First-principles data

Task: estimate the derived from HSE06, and from the study of doping limits (r²SCAN, against HSE06's band edges) result for CuSi2N3 in Cmc21, orthorhombic.
Answer: Fermi energy range ΔE_F between the two doping limits 1.58 eV

Q: What does HSE06 with spin-orbit coupling where it matters, at 300 K give for IrGa5Si3O15 in P21/m, monoclinic?
A: The HSE06 electron DOS mass is 0.40 m_0.

Task: estimate the DFT (r2SCAN) result for a (010)-oriented MoCuO4-III surface.
Answer: ionisation energy 8.28 eV

Task: estimate the r²SCAN+rVV10 result for WTeS in Pnnm, orthorhombic.
Answer: average volume per atom 21.8 Å^3/atom

Task: estimate the DFT (r2SCAN) result for IrZr in Pnma, orthorhombic.
Answer: elastic shear modulus 56 GPa and elastic modulus 153 GPa

Q: What does DFT (r2SCAN) give for CuBiCl4 in P4122, tetragonal?
A: The crystallographic density D_x is 4.25 g/cc, the energy relative to competing phases is 17 meV/atom and the cohesive energy is 2.83 eV/atom.

Q: What does DFT (r2SCAN) give for AlSi23C23N in P3m1?
A: The crystallographic density D_x is 3.22 g/cc, the energy relative to competing phases is 30 meV/atom and the cohesive energy is 6.38 eV/atom.

Q: What does DFT (r2SCAN) give for GeO2 in Pbca?
A: The formation energy per atom is -1.75 eV/atom.
As measured, GeO2 (phase not stated) has a formation enthalpy of -128.1 kcal/mol, or -1.852 eV/atom (298 K, apparently amorphous form, combustion calorimetry).

Q: What does r²SCAN+D4 give for La2CBr2 in P-3m1?
A: The average volume per atom is 28.6 Å^3/atom.

Task: estimate the r²SCAN, against HSE06's band edges result for the Ag interstitial (Ag_i) in anatase (TiO2).
Answer: ionization energy of the deepest defect level, measured from the nearer band edge 1.69 eV

Q: What does DFT (r2SCAN) give for the (010) surface of In2Ge2S5 in Pna21?
A: The ionisation energy is 5.78 eV.

Q: What does DFT-PBEsol give for Pd3Zr in Pm-3m, cubic?
A: The crystallographic density D_x is 10.90 g/cc, the energy relative to competing phases is 21 meV/atom and the DOS(E_F) is 0.23 per eV per atom.

Q: What does r²SCAN+rVV10 give for a (102)-oriented Al2CdSiAs4 surface in I-4, tetragonal?
A: The E_surf is 0.84 J m-2.

Task: estimate the DFT (r2SCAN) result for a (010)-oriented Sn6CrGe6Te13 surface in P1, triclinic.
Answer: E_surf 0.24 J m-2

Task: estimate the DFT (r2SCAN) result for BePt2Fe in P4/mmm, tetragonal.
Answer: max. atomic moment 3.33 μB, saturation magnetization 0.84 T, absolute value of the spin polarization at E_F 32 % and energy by which FM order is favored over the best competing order 20 meV per magnetic atom

Q: What does DFT (r2SCAN) give for InTi2OTe2 in P4/mmm?
A: The crystallographic density D_x is 5.74 g/cc, the energy relative to competing phases is 53 meV/atom, the cohesive energy is 4.52 eV/atom and the DOS(E_F) is 0.36 per eV per atom.

Task: estimate the DFT (r2SCAN) result for ThSc2CsTe2 in P4mm, tetragonal.
Answer: formation energy per atom -0.89 eV/atom

Task: estimate the DFT (r2SCAN) result for BeTm2O4 in Pnma, orthorhombic (remark: 4f moments left out).
Answer: magnetization M 0.00 Bohr magnetons per atom

Task: estimate the DFT (r2SCAN) result for GaPd2Y in Pnma, orthorhombic.
Answer: magnetization M 0.00 Bohr magnetons per atom

Task: estimate the r²SCAN+rVV10 result for rock-salt YAs in Fm-3m.
Answer: elastic shear modulus 58.8 GPa and elastic modulus 143 GPa

Task: estimate the r²SCAN+rVV10 result for Ca4SbSe3 in Immm.
Answer: magnetization M 0.00 Bohr magnetons per atom

Task: estimate the DFT (r2SCAN) result for AlGa3CaSr3Li4N8 in P-1, triclinic.
Answer: crystallographic density D_x 4.45 g/cc, energy relative to competing phases 25 meV/atom and cohesive energy 4.06 eV/atom

Task: estimate the hybrid DFT (HSE06) result for Y4N2Te3 in P21/c, monoclinic.
Answer: calculated smallest direct gap 2.43 eV and calculated fundamental gap including spin–orbit effects 2.20 eV

Task: estimate the DFT (r2SCAN) result for NiBa4O5 in I4/m, tetragonal (nonmagnetic calculation).
Answer: average volume per atom 18.4 Å^3/atom

Task: estimate the hybrid DFT (HSE06) result for AlBe2Si2N5 in P21, monoclinic.
Answer: calculated band-gap energy 6.33 eV

Task: estimate the r²SCANh result for WAgO3 in Pm-3m, cubic.
Answer: crystallographic density D_x 9.62 g/cc and energy relative to competing phases 243 meV/atom

Task: estimate the hybrid DFT (HSE06) result for Ga4Se3S in P3m1, trigonal.
Answer: average volume per atom 26.8 Å^3/atom

Q: What does DFT (r2SCAN) give for a (10-11)-oriented RbTiO4H3 surface in R-3, rhombohedral?
A: The ionisation energy is 5.80 eV.

Q: What does DFT (r2SCAN) give for MgAl2N2 in P63/mmc?
A: The magnetization M is 0.00 Bohr magnetons per atom.

Task: estimate the r²SCAN+rVV10 result for a (411)-oriented Bi4Pb3Pd3 surface in I-43d, cubic (remark: perhaps lowered by a distortion).
Answer: E_surf 0.61 J m-2

Task: estimate the r²SCAN+rVV10 result for the (210) surface of Ba5Bi2O2 in P4/mmm.
Answer: E_surf 0.61 J m-2

Q: What does DFT (r2SCAN) give for a (10-17)-oriented La2OS surface in R-3m, rhombohedral?
A: The workfunction is 2.04 eV.